Task: estimate the DFT-HSE06 result for neutral nitrogen in an interstitial position (N(i)) in tetragonal Mg2 Pd5 Y1 [I4/mmm] (simulation box of 32 atoms).
Answer: density of states within about 0.4 eV of the Fermi energy 0.237 states/eV per atom

Task: estimate the r2SCAN+rVV10 result for the (010) surface of orthorhombic Co1 Mo1 Ni2 Si5 [Imm2] (7.6 Å slab) (remark: doubtful: it includes the strain energy of another functional's geometry).
Answer: E_surf 1.90 J/m²

Q: What does DFT-PBEsol give for lithium replacing titanium (Li(Ti)) in tetragonal perovskite lead titanium oxide (on 1 of 6 sublattice sites) (remark: doubtful)?
A: The calculated largest Eg near the Fermi energy is 0.920 eV.

Task: estimate the DFT-PBEsol result for lead replacing antimony (Pb(Sb)) in half-Heusler ZrRuSb (on 1 of 8 sublattice sites).
Answer: substitution energy 1.59 eV

Q: What does PET-MAD-S 1.6 (machine-learned potential) give for the (010) surface of orthorhombic Cd4 Hg1 S3 Se2 [Imm2] (10.5 Å slab)?
A: The E_surf is 0.37 J/m².

Q: What does DFT (LDA) give for the (010) surface of monoclinic Cd1 Cu1 Ga1 S3 [Cm] (5.7 Å slab)?
A: The calculated bandgap energy is 1.18 eV.

Q: What does HISS give for fluorine replacing oxygen (F(O)) (4-fold site) in güggenite (MgCu2O3) (on 1 of 24 sublattice sites) (remark: doubtful: the cell isn't fully relaxed)?
A: The density of states within about 0.4 eV of the Fermi energy is 0.202 states/eV per atom.

Task: estimate the revPBE0 result for Mg2Zn5Hg3S6Se4 [C2].
Answer: calculated bandgap energy 2.76 eV

Q: What does HISS give for InGa6P7 [R3m]?
A: The calculated largest Eg near the Fermi energy is 2.241 eV and the calculated energy of the lowest unoccupied state relative to the highest occupied state is 2.241 eV.

Task: estimate the LAK result for the (110) surface of cubic Ba1 K1 Sb1 [F-43m] (17.3 Å slab).
Answer: electron affinity (EA) 2.14 eV

Task: estimate the GAM result for the (100) surface of orthorhombic C1 Hf2 N1 Zr2 [Cmmm] (11.3 Å slab).
Answer: work function 3.37 eV

Q: What does r2SCAN+rVV10 give for titanium replacing scandium (Ti(Sc)) (site 2 of 2) in triclinic Bi1 Sb1 Sc2 Te6 [P1] (on 1 of 6 sublattice sites) (remark: doubtful: it includes the strain energy of another functional's geometry)?
A: The substitution energy is 1.79 eV.